DFT results

ωB97M-V//ωB97X-D3(BJ) run on gas-phase ion-pair formation e⁻ + (COF)2 → FCO⁺ + FCO⁻ (much stretched) + e⁻, parent molecule: oxalyl fluoride (remark: not checked against measurements) finished: 0 K thermochemical threshold energy = 10.62 eV
RPBE on r²SCAN+rVV10 geometries run on one Hf atom on free-standing graphene with a four-atom vacancy (one C plus its three nearest neighbours removed) whose 6 rim atoms each carry one H (remark: not checked against measurements; assumes that the spin changes freely; leaving the opening costs more) finished: out-of-plane migration barrier through the layer from the landing site = 0.37 eV
LC-ωPBE-D3(BJ)/SMD//B3LYP-D4 run on Si-H bond oxidation by ClO⁻ in water (Si cluster model SiH(SiH3)2-H), 3 additional explicit water molecules, 1 M etchant, stepwise oxidation (remark: this method missed its lab check) finished: complexation free energy at 25 °C (reactant complex minus separated reactants) = 43.9 kJ mol⁻¹, free energy of the Si–O bond-forming transition state TS1 relative to the isolated reactants at 25 °C = 56.7 kJ mol⁻¹, free energy of the adduct intermediate relative to the isolated reactants at 25 °C = 55.3 kJ mol⁻¹, Gibbs energy of the second transition state relative to the separated reactants (H-O forms, Si-H breaks and O-Cl breaks, 25 °C) = 126.2 kJ/mol, ΔGPC relative to isolated reactants (T = 25 °C) = -358.1 kJ mol⁻¹
TASK on r²SCAN geometries run on tetragonal SnO2 (P42/mnm) with 6.25% of the Sn atoms replaced by P (1.7×10²¹ cm⁻³), periodically doped with neutral impurities, r2SCAN cell parameters from before doping, excluding SOC (remark: not checked against measurements; the Fermi level is uncertain) finished: height of the Fermi level above the conduction band bottom = 1.537 eV
optB88-vdW//r²SCAN+rVV10 run on amorphous Ta2O5 with 4.7×10¹⁴ OH/cm², reaction C5H7O2* + H* → Hacac at a full inhibitor layer of acetylacetone (enol) (bound by Hacac + OH* → C5H7O2* + H2O; 3.1 per nm²), 1.27 nm² supercell (remark: r2SCAN+rVV10 missed its lab check on layers' densities and losses; one patch of a glass that a learned potential made; other bonds change too; the gaseous product is hardly bound there; the slab has a lower form) finished: reaction energy excluding product desorption = 1.16 eV
r²SCAN+rVV10 run on H-passivated Si(110), neutral As atom on Si's site, 1.25 nm² surface cell (remark: this method missed its lab check) finished: segregation energy from the 6th layer to the outermost layer, negative when segregation is favoured = 0.43 eV, E_seg(6→2), negative = favourable = 0.11 eV, 6th-to-3rd-layer segregation energy, negative when segregation is favoured = 0.04 eV, ΔE_seg (L6 → L4), <0 favourable = 0.00 eV, segregation energy from the sixth atomic layer to the top atomic layer, with that site's H gone to the gas as ½ H2 (negative if favourable) = -0.95 eV
r²SCAN run on AlN2Ti in I4_1/amd, O_i migration, at rest O takes a site of N and pushes that atom out, at the highest saddle for diffusion within the (001) plane, O next to 1 Al and 2 Ti and 2 N, host N displaced off the lattice sites finished: partial charge on oxygen from Bader analysis = -1.31 e, Bader atomic volume of oxygen = 8.6 Å3
HSE06 ΔSCF run on amorphous InGaZnO4 capped with amorphous HfO2, O atom (bonded to 1 Ga at 1.83 Å and 2 In at 2.02 to 2.21 Å; 2.8 Å from the defect's centre; 5.1 Å into the amorphous InGaZnO4 from the interface) at an O vacancy (charge +2; 5.2 Å into the amorphous InGaZnO4 from the interface) in a stack (remark: atoms' shifts narrowly missed their lab check; one small model of the interface; includes a wider rearrangement of the stack; atoms move off their sites) finished: defect-induced shift in the O 1s binding energy of the same atom = 0.94 eV
ωB97X-D3(BJ) run on gaseous CaI2⁻, doublet, anion of: calcium diiodide finished: Ca partial atomic charge (Hirshfeld) = -0.01 e, charge on each iodine atom by Hirshfeld partitioning = -0.49 e, Hirshfeld atomic spin population of calcium = 0.93, Hirshfeld spin population per I atom = 0.04
CCSD(T)//ωB97X-D3(BJ) run on gaseous Rh(OH)2, name: dihydroxorhodium (remark: not checked against measurements) finished: VIE = 9.39 eV, electron affinity at the fixed neutral geometry = 1.96 eV, electron affinity E(optimized neutral) − E(optimized anion) = 2.12 eV, anion vertical electron detachment energy (VEDE) = 2.31 eV
r²SCAN run on 3C-gallium(III) phosphide, W_Ga center, total magnetic moment 1 μB for q = 0 and 0 μB for q = -1 finished: total mass-weighted distortion ΔQ (0/-1) = 0.89 amu^½ Å, maximum atomic displacement between charge states 0 and -1 = 0.03 Å
ωB97X-D3(BJ) run on gaseous CHF2CF2CHF2⁺, doublet, cation of: 1,1,2,2,3,3-hexafluoropropane finished: highest Hirshfeld-partitioned spin population at a single F center = 0.10, lowest net spin Nα − Nβ on one CH group (Hirshfeld partitioning) = 0.08, maximum Hirshfeld spin population on a single CH group = 0.28, Hirshfeld-integrated spin density on the C atom without attached H = 0.25
r²SCAN run on baddeleyite (zirconium dioxide), v_Zr-F_O pair, charge -3, on the O site with 3 Zr at 2.05 to 2.16 Å, atom: O with 3 Zr at 2.04 to 2.17 Å, 2.5 Å from the defect finished: ground-state q_Bader(O) = -1.30 e, shift in the QTAIM atomic charge of O from its value in the defect-free crystal = 0.06 e
PBEsol (partly with r²SCAN force constants) + T-matrix and Boltzmann transport run on ZnInGaO4 in R3m, Mg on In's site, ordered model, charge +1, no free-carrier scattering, 1e20 defects/cm³ (remark: the same calculation in r2SCAN missed its lab check on dopants that give free carriers; the defect's scattering is probably a little low; the real, disordered material conducts heat much less well) finished: ⟨τph-def⁻¹⟩ at 0.5 THz = 0.11 ns⁻¹, ⟨τph-def⁻¹⟩ at 1 THz = 1.8 ns⁻¹, ⟨τph-def⁻¹⟩ at 1.5 THz = 12 ns⁻¹, ⟨τph-def⁻¹⟩ at 2 THz = 34 ns⁻¹, ⟨τph-def⁻¹⟩ at 3 THz = 69 ns⁻¹, ⟨τph-def⁻¹⟩ at 4 THz = 83 ns⁻¹
transition-state theory on ωB97M(2)//PBE0-D3(BJ) run on gas-phase reaction Ga(NMe2)3 + H2O → Ga(NMe2)2(OH) + HNMe2 (remark: not checked against measurements; the reactants first form a complex; the barrier from the reactants' complex may be much higher) finished: lg(k′/s⁻¹) at 200 °C and 100 Pa coreactant partial pressure, pseudo-first-order = 4.1, lg(k′/s⁻¹) at 300 °C and 100 Pa coreactant partial pressure, pseudo-first-order = 3.9, lg(k′/s⁻¹) at 400 °C and 100 Pa coreactant partial pressure, pseudo-first-order = 3.7
r²SCAN+rVV10 run on a free-standing (100) film of 6 cation layers cut from antipolar orthorhombic (Pbca) HfO2, indexed on a 10.0 × 5.2 × 5.0 Å cell, 1×2 cell, bare (remark: not checked against measurements) finished: mean cation q_Bader (cation layer 1 from the surface, two-face average) = 2.56 e, mean cation q_Bader (cation layer 2 from the surface, two-face average) = 2.65 e, mean cation q_Bader (cation layer 3 from the surface, two-face average) = 2.66 e